{"formula": "phenacite-type Ge₃N₄", "case": "(0001) plane strained biaxially by +3%, remaining dimensions unchanged", "xc": "DFT-PBEsol", "CBM effective mass [m₀]": 0.20}
{"formula": "Pb₂TiSnO₆", "sg": "P4/mmm", "case": "in the Ca₂TiSnO₆ lattice", "xc": "mBJ", "remark": "doubtful", "CBM effective mass [m₀]": 0.89}
{"formula": "BaFI", "sg": "P4/nmm", "case": "on the lattice of BaFBr", "xc": "PW91", "CBM effective mass [m₀]": 0.44}
{"formula": "BiSbTe₃", "case": "atomically thin sheet", "xc": "PBE+D3(BJ)", "CBM effective mass [m₀]": 0.09}
{"formula": "wurtzite-derived ZnSiN₂", "case": "[010] axis strained uniaxially by -3%", "xc": "DFT-PBEsol", "CBM effective mass [m₀]": 0.34}
{"formula": "beta-Si3N4", "sg": "P63/m", "xc": "DFT-PBE", "CBM effective mass [m₀]": 0.50, "experimental value": "Si3N4 (amorphous): electron mass = 0.5 m_e (film, approximate value)"}
{"formula": "HfZrTi₂O₈", "sg": "C222", "case": "[001] axis strained uniaxially by +0.8%", "xc": "DFT-PBEsol", "CBM effective mass [m₀]": 0.74}
{"formula": "Ge3Si", "sg": "R3m", "case": "-3% biaxial strain in the (10-10) plane", "xc": "DFT (r2SCAN)", "CBM effective mass [m₀]": 0.28}
{"formula": "HfO₂", "sg": "Pca2₁", "case": "[010] axis strained uniaxially by +0.8%", "xc": "DFT-PBEsol", "CBM effective mass [m₀]": 2.05}
{"formula": "ZrSi₃O₈", "sg": "P4̄m2", "xc": "DFT-PBEsol", "remark": "doubtful", "CBM effective mass [m₀]": 1.44}
{"formula": "Mg₂ZnCdO₄", "sg": "P4̄m2", "case": "[110] axis strained uniaxially by -2%", "xc": "RPBE", "CBM effective mass [m₀]": 0.25}
{"formula": "elpasolite Cs2KInF6", "sg": "Fm-3m", "xc": "mBJ", "CBM effective mass [m₀]": 0.86}
{"formula": "Cd₅S₃Se₂", "sg": "R3m", "xc": "DFT (LDA)", "CBM effective mass [m₀]": 0.09}
{"formula": "SnGe₃Te₄", "sg": "Cm", "xc": "DFT (r2SCAN)", "remark": "doubtful", "CBM effective mass [m₀]": 0.20}
{"formula": "BiSbO₄", "sg": "Cmmm", "case": "-0.8% equibiaxial strain in (001)", "xc": "DFT-PBEsol", "CBM effective mass [m₀]": 0.37}
{"formula": "CaCd₂P₂", "sg": "P3̄m1", "case": "-2% equibiaxial strain in (0001)", "xc": "DFT-PBEsol", "CBM effective mass [m₀]": 0.11}
{"formula": "InGaAl₄Sb₆", "sg": "P3m1", "xc": "DFT-PBE", "CBM effective mass [m₀]": 0.06}
{"formula": "ZnSnBr₆", "case": "atomically thin sheet, in-plane εxx = εyy = +2%", "xc": "DFT-PBEsol", "CBM effective mass [m₀]": 1.01}
{"formula": "tetragonal chalcocite (Cu₂S)", "case": "[110] axis strained uniaxially by -0.5%", "xc": "DFT (LDA)", "CBM effective mass [m₀]": 0.25}
{"formula": "AuBiCl₄", "sg": "C2/m", "xc": "PBE+D3(BJ)", "CBM effective mass [m₀]": 0.72}
{"formula": "GaAlNP", "sg": "Cm", "case": "-2% equibiaxial strain in (010)", "xc": "DFT-PBE", "CBM effective mass [m₀]": 0.16}
{"formula": "Sn₃S₅Se", "sg": "P3m1", "case": "at a pressure of 0.5 GPa", "xc": "DFT (LDA)", "CBM effective mass [m₀]": 0.30}
{"formula": "TaSbV₂O₁₀", "sg": "P4", "case": "-1.6% equibiaxial strain in (001)", "xc": "RPBE", "CBM effective mass [m₀]": 1.21}
{"formula": "InScO₃", "sg": "R32", "xc": "DFT-PBE", "CBM effective mass [m₀]": 0.35}
{"formula": "wurtzite BN", "case": "[0001] axis strained uniaxially by -1.5%", "xc": "DFT (LDA)", "CBM effective mass [m₀]": 0.40}
{"formula": "SnWO₅", "sg": "Cc", "case": "-3% [010] uniaxial strain, lateral dimensions fixed", "xc": "TPSS", "remark": "doubtful", "CBM effective mass [m₀]": 1.33}
{"formula": "MgCdS₂", "sg": "R3m", "case": "-1% equibiaxial strain in (0001)", "xc": "RPBE", "CBM effective mass [m₀]": 0.20}
{"formula": "Sc2AlN3", "sg": "P-3m1", "case": "+2.4% uniaxial strain along [0001]", "xc": "GLLB-SC", "CBM effective mass [m₀]": 0.40}
{"formula": "Sc₃AlN₄", "sg": "Cm", "xc": "optB88-vdW", "CBM effective mass [m₀]": 0.48}
{"formula": "Y₂Sc₂GaN₅", "sg": "R3m", "case": "-3% equibiaxial strain in (0001)", "xc": "DFT-PBEsol", "remark": "doubtful: the gap is so narrow that the bands may be inverted", "CBM effective mass [m₀]": 0.24}
{"formula": "GaAl₃AsSb₃", "sg": "Cm", "case": "-2% equibiaxial strain in (100)", "xc": "PBE+D3(BJ)", "CBM effective mass [m₀]": 0.08}
{"formula": "GaS", "sg": "P6₃mc", "xc": "PBE+D3(BJ)", "remark": "doubtful", "CBM effective mass [m₀]": 0.48}